Crystal & Symmetry & System & Theory & Remark & Result \\
\hline
OH-terminated amorphous HfO$_{2}$ (6.7 OH nm⁻²) & - & Cl atom (bonded to Mo; one of 2 alike) of intact adsorbed MoOCl4, at a coverage of 0.84/nm² & HSE06 ΔSCF on r2SCAN+rVV10 geometries & its lab check passed, but had no case like this; one small patch, and a learned potential made the glass; at best metastable, as a reacted form is lower; a bond of the surface opens; less sure, as electrons probably drifted into a level that the hole pulls down & Cl 2p3/2 binding energy (referenced to the vacuum level of the adsorbate-free surface, calibrated to one measured line) 203.40 eV \\
α-cristobalite SiO2(101) with 4.9 single silanols per nm² & - & band of the Si-O stretch of OH bonded to Si (mixed with the bend of OH bonded to Si; motion of the slab's own bonds; 4 modes per cell) at the reacting site before the step O-H* + Hf(MeCp)2Me(OMe) → O-Hf(MeCp)2(OMe)* + CH4, 1.6 nm² cell & DFT-PBEsol & not checked against measurements & surface-normal component of the infrared intensity per cell 300 km/mol \\
NH$_{2}$/NH-terminated β-Si$_{3}$N$_{4}$(0001) (6.0 NH$_{2}$ nm⁻², 6.0 NH nm⁻²) & - & band of the antisymmetric N-H stretch of weakly hydrogen-bonded NH2 bonded to Hf and Si (one mode per cell) at the reacting site before the step N-HfCl3* + NH3 → N-HfCl2(NH2)* + HCl (earlier: HfCl4 binds at N-H and loses Cl as HCl), computational cell 1.5 nm² in area & rev-vdW-DF2 & such values missed their lab check in r2SCAN+rVV10 & harmonic vibrational frequency 3447 cm^-1 \\
non-crystalline In–Ga–Zn oxide with [In]:[Ga]:[Zn] = 3:1:2 & - & O atom (neighbours Ga at 1.86 Å (which has 4 O), In at 2.09 Å (5 O), In at 2.13 Å (5 O)), quenched structure 5, no defects & DFT-r2SCAN & not checked against measurements; a learned potential made the glass & initial-state O 1s core-level shift (CLS) from the mean O binding energy in the defect-free film 0.08 eV \\
aqueous conversion of [AgCl(H2O)2] (distorted T-shaped, singlet) to [AgCl(H2O)] (linear, singlet) & - & liquid water as the balancing species & r2SCAN-D4/SMD//B3LYP-D4 with no outer waters & not checked against measurements & standard Gibbs energy change (ΔG°, 25 °C) -1.9 kJ mol⁻¹ \\
splitting of a free CrS$_{3}$ molecule into neutral CrS$_{2}$ and S fragments & - & - & ωB97M-V//ωB97X-D3(BJ) & not checked against measurements; unsure, as CCSD(T) disagrees; spin-contaminated & bond cleavage energy at 0 K 2.84 eV \\
coincidence interface of NiAl(110) with Ru(0001) & - & CSL-type match of 8:15 surface cells, in-plane rotation 30°, Ru strain -0.2% and -2.2% & DFT-r2SCAN & an idealized interface & minimum Al-Ru separation across the interface 2.43 Å; minimum Ni-Ru separation across the interface 2.44 Å \\
Ag_6 supported on non-terminated Ge(100) with a p(2×2) buckled-dimer structure & - & lowest-energy structure found, unreacted with the surface & DFT-PBEsol & the same calculation in r2SCAN+rVV10 missed its lab check; may include a change of the surface itself; an atom lies within the surface & detachment energy of one atom to an isolated adatom 0.70 eV \\
CF$_{2}$ on amorphous Al$_{2}$O$_{3}$ bearing 7.2 nm⁻² F & - & undissociated, 0.90 molecules/nm² & HSE06-D3//r2SCAN+rVV10 & not checked against measurements; one small patch, and a learned potential made the glass; the surface is metastable, as it has a lower form; at best metastable, as a reacted form is lower in r2SCAN+rVV10 & adsorption energy (negative if bound) -1.06 eV \\
low-density non-crystalline InGaZnO$_{4}$ (mass density 4.75 g/cm³) & - & In atom (neighbours O at 2.04, 2.07, 2.14, 2.16 and 2.30 Å; nearest metal Ga at 2.99 Å; 3.68 Å from the defect) at an O vacancy holding one H (charge 0; as H on metal; the missing O was bonded to 2 In and 1 Ga; nearest metals Ga at 1.7 Å, In at 2.7 Å, Zn at 3.3 Å, Ga at 3.3 Å and In at 3.4 Å) & HSE06 on r2SCAN geometries & a learned potential made the glass & l = 0 component of the spin population in the atom's PAW augmentation sphere 0.002 electrons; n$_{p}$↑ − n$_{p}$↓ within the atomic PAW sphere 0.001 electrons; d-orbital spin population in the atom's PAW sphere 0.000 electrons \\
the gas-phase ion-pair formation e⁻ + Ge(allyl)Cl3 → GeCl3⁻ + allyl⁺ + e⁻ & - & - & B2GP-PLYP-D3(BJ)//ωB97X-D3(BJ) & not checked against measurements & thermochemical threshold at 0 K 6.91 eV \\
B4 Nb3 & Immm & structure optimized with r2SCAN, axes chosen so that c > b > a & DFT-PBEsol & - & areal ballistic conductance for transport normal to the (111) plane 0.739 ×10¹⁵ S/m² \\
one O-for-Sc substitution 4.8 Å deep in ScSi(010) with Sc termination & - & axes c < a < b, O relaxes off the site & BEEF-vdW on rescaled rev-vdW-DF2 geometries & the same calculation in rev-vdW-DF2 missed its lab check on pure metals & energy to replace one scandium atom with oxygen, using gaseous H$_{2}$O minus H$_{2}$ as the source and solid scandium as the sink 2.37 eV \\
gaseous Mo(PMe3) & - & name: (trimethylphosphine)molybdenum & CCSD(T)//ωB97X-D3(BJ) & not checked against measurements; a ground state's spin is unsure & VIE 5.06 eV; adiabatic ionization energy 4.97 eV; E(neutral) − E(anion) with both at the neutral equilibrium geometry 0.25 eV; electron affinity E(optimized neutral) − E(optimized anion) 0.28 eV \\
WO((CH3)3CN) adsorbed on W(110) & - & - & optB88-vdW//rev-vdW-DF2 & the same calculation in rev-vdW-DF2 missed its lab check & formation energy referenced to solid W and gas-phase CH$_{4}$, NH$_{3}$, H$_{2}$O and H$_{2}$ 0.21 eV \\
amorphous Hf2Si2O5N2 & - & reaction Si-N + HF → Si-F + H-N of one molecule with one Si-N bond, lowest found in a search over such bonds & r2SCAN+rVV10 & this method missed its lab check on reaction energies; a learned potential made the glass; the search is unsure in glasses with a metal & energy of reaction from the separated gas molecule and glass, negative when energetically favored -2.62 eV \\